Task: estimate the r²SCAN result for Sc$_4$GeTe$_3$ (space group Cmmm, #65).
Answer: axial thermal expansivity (1/a)(da/dT) at 300 K 12.2 ppm/°C, α$_b$ (300 K) 13.2 ppm/°C and c-axis CTE at 300 K 12.5 ppm/°C

Q: What does r²SCAN give for Sc$_8$Te (space group P$\bar{6}$2m, #189)?
A: The axial thermal expansivity (1/a)(da/dT) at 300 K is 9.3 ppm/°C, the α$_b$ (300 K) is 9.3 ppm/°C and the c-axis CTE at 300 K is 15.7 ppm/°C.

Q: What does r²SCAN give for CuAlTeSe (space group Cc, #9)?
A: The axial thermal expansivity (1/a)(da/dT) at 300 K is 11.8 ppm/°C, the α$_b$ (300 K) is 12.1 ppm/°C and the c-axis CTE at 300 K is 6.9 ppm/°C.

Q: What does r²SCAN give for ScPtSi (space group Pnma)?
A: The axial thermal expansivity (1/a)(da/dT) at 300 K is 10.5 ppm/°C, the α$_b$ (300 K) is 8.9 ppm/°C and the c-axis CTE at 300 K is 6.9 ppm/°C.

In the lab, TeO2 (P41212) shows a linear thermal expansion coefficient of 17.7 10⁻⁶/K (paratellurite, single crystal, along a, 293 K) and a linear thermal expansion coefficient of 4.9 10⁻⁶/K (tetragonal, single crystal, along c).
Q: What does r²SCAN give for alpha-TeO$_2$?
A: The axial thermal expansivity (1/a)(da/dT) at 300 K is 19.4 ppm/°C, the α$_b$ (300 K) is 19.4 ppm/°C and the c-axis CTE at 300 K is 7.4 ppm/°C.

Experimentally, Ti2O3 (R-3c) has a linear thermal expansion coefficient of 26 10⁻⁶/K (along c, 283 to 333 K).
Q: What does r2SCAN+U give for Th2S3-type Ti$_2$O$_3$ (space group Pnma, #62)?
A: The axial thermal expansivity (1/a)(da/dT) at 300 K is 9.7 ppm/°C, the α$_b$ (300 K) is 13.5 ppm/°C and the c-axis CTE at 300 K is 5.7 ppm/°C.

Experimentally, CuO (C2/c) has a linear thermal expansion coefficient of 9.3 10⁻⁶/K (293 to 873 K).
Task: estimate the r²SCAN result for CuO (space group P42/mmc).
Answer: axial thermal expansivity (1/a)(da/dT) at 300 K 6.3 ppm/°C, α$_b$ (300 K) 6.3 ppm/°C and c-axis CTE at 300 K 4.0 ppm/°C

Q: What does r²SCAN give for ZnSeO$_3$ (space group Pbca, #61)?
A: The axial thermal expansivity (1/a)(da/dT) at 300 K is 27.0 ppm/°C, the α$_b$ (300 K) is -6.7 ppm/°C and the c-axis CTE at 300 K is 16.5 ppm/°C.

Q: What does r²SCAN give for SrCu2O3 (space group Cmmm)?
A: The axial thermal expansivity (1/a)(da/dT) at 300 K is 8.8 ppm/°C, the α$_b$ (300 K) is 2.3 ppm/°C and the c-axis CTE at 300 K is 23.0 ppm/°C.

Q: What does r²SCAN give for Cu$_3$V$_2$O$_8$ (space group P2$_1$/c, #14)?
A: The axial thermal expansivity (1/a)(da/dT) at 300 K is 2.8 ppm/°C, the α$_b$ (300 K) is 0.2 ppm/°C and the c-axis CTE at 300 K is 21.0 ppm/°C.

Q: What does r2SCAN+rVV10 give for BeGeSb2 (space group I-42d)?
A: The axial thermal expansivity (1/a)(da/dT) at 300 K is 6.5 ppm/°C, the α$_b$ (300 K) is 6.5 ppm/°C and the c-axis CTE at 300 K is 6.5 ppm/°C.

Task: estimate the r²SCAN result for BaZnAsF (space group P4/nmm).
Answer: axial thermal expansivity (1/a)(da/dT) at 300 K 17.1 ppm/°C, α$_b$ (300 K) 17.1 ppm/°C and c-axis CTE at 300 K 14.7 ppm/°C

Task: estimate the r²SCAN result for Nb2B3 (space group Cmcm).
Answer: axial thermal expansivity (1/a)(da/dT) at 300 K 7.8 ppm/°C, α$_b$ (300 K) 4.3 ppm/°C and c-axis CTE at 300 K 4.4 ppm/°C

Q: What does r²SCAN give for Mg$_2$Pt (space group I4/mcm, #140)?
A: The axial thermal expansivity (1/a)(da/dT) at 300 K is 13.5 ppm/°C, the α$_b$ (300 K) is 13.5 ppm/°C and the c-axis CTE at 300 K is 9.2 ppm/°C.

Q: What does r2SCAN+U give for Fe-langasite Sr$_3$Fe$_3$NbSi$_2$O$_{14}$?
A: The axial thermal expansivity (1/a)(da/dT) at 300 K is 5.7 ppm/°C, the α$_b$ (300 K) is 5.7 ppm/°C and the c-axis CTE at 300 K is 6.9 ppm/°C.

Q: What does r²SCAN give for CaN$_2$ (space group I4/mmm, #139)?
A: The axial thermal expansivity (1/a)(da/dT) at 300 K is 24.0 ppm/°C, the α$_b$ (300 K) is 24.0 ppm/°C and the c-axis CTE at 300 K is 10.9 ppm/°C.